First-principles data

With r²SCAN, we obtain for Ca2Rh3IrGe4 (calcium rhodium iridium germanide) in P-4m2, #115 an abs(CQ) for Ir of 78.4 MHz and a highest Ir NQR frequency of 39.2 MHz.